Calculations on SrMgPd2Ga (I-4m2) with hybrid DFT (HSE06) yield a calculated energy band gap of 0.00 eV.
Calculations on TaAgNiCu (I-4m2) with WC yield a DOS near EF (about ±0.2 eV) of 1.007 states/eV per atom and a mean Fermi velocity ⟨vF⟩ of 1.929 10⁵ m/s.